First-principles data

InNaTe2 (I-42d) | r2SCAN+rVV10 | volumetric mass density: 4.39 g/cc | E_hull (compound itself excluded from the hull): 23 meV/atom | cohesive energy (E_coh): 2.90 eV atom⁻¹